Computed values

Within DFT (LDA), WMoO₄ (P-6m2) (-1% biaxial strain parallel to (0001)) is found to have a harmonic mean of the directional hole effective masses of 0.481 m_0, a strain energy per atom of 5.406 meV atom⁻¹ and an average in-plane stress (σ_xx + σ_yy)/2 (tensile > 0) of -7.735 GPa.

Al₂Ge₄O₁₁ (P-1) was studied in rev-vdW-DF2, where its harmonic mean of the directional hole effective masses equals 3.216 m_0.

Within DFT (LDA), marcasite ruthenium diphosphide (remark: doubtful) is found to have a harmonic mean of the directional hole effective masses of 0.256 m_0.

NaLiTaNbO₆ (R3) (-0.75% biaxial strain parallel to (0001)) was studied in DFT-PBE, where its harmonic mean of the directional hole effective masses equals 2.404 m_0.

GeF2 (P212121) (+1% biaxial strain in the (100) plane, other dimensions held) was studied in rev-vdW-DF2, where its harmonic mean of the directional hole effective masses equals 2.286 m_0, its strain energy per atom equals -0.241 meV atom⁻¹ and its average in-plane stress (σ_xx + σ_yy)/2 (tensile > 0) equals 0.441 GPa.

lithium hexafluoroplatinate(IV) (Li₂PtF₆) (P4₂/mnm) (+2% biaxial strain parallel to (001)) was studied in DFT-PBEsol (remark: doubtful), where its harmonic mean of the directional hole effective masses equals 7.911 m_0.

Within DFT-PBE, LaYAl2O6 (R32) (-2.4% biaxial strain in the (0001) plane, other dimensions held) is found to have a harmonic mean of the directional hole effective masses of 1.661 m_0 and an average in-plane stress (σ_xx + σ_yy)/2 (tensile > 0) of -12.95 GPa.

Within DFT (LDA), MgZnGe₂O₆ (R3) is found to have a harmonic mean of the directional hole effective masses of 2.092 m_0.

Within DFT-PBEsol, Ba₃Bi₂O₆ (I4/mmm) is found to have a harmonic mean of the directional hole effective masses of 0.190 m_0, a Hill-averaged shear modulus G_H of 32.99 GPa, a Young's modulus (Voigt–Reuss–Hill average) of 86.73 GPa, a C11 of 170.9 GPa and a C12 of 41.95 GPa.

Y₂ScInN₄ (R3m) (-3.6% biaxial strain parallel to (0001)) was studied in DFT-PBE, where its harmonic mean of the directional hole effective masses equals 0.431 m_0, its strain energy per atom equals 44.91 meV atom⁻¹ and its average in-plane stress (σ_xx + σ_yy)/2 (tensile > 0) equals -15.52 GPa.

cubic perovskite barium metatitanate (+1.2% biaxial strain parallel to (001)) was studied in DFT-PBE (remark: doubtful), where its harmonic mean of the directional hole effective masses equals 1.162 m_0.

Within DFT-PBEsol, MnZnS₂ (Cm) is found to have a harmonic mean of the directional hole effective masses of 1.354 m_0 and a maximum atom-resolved spin moment of 3.991 Bohr magnetons.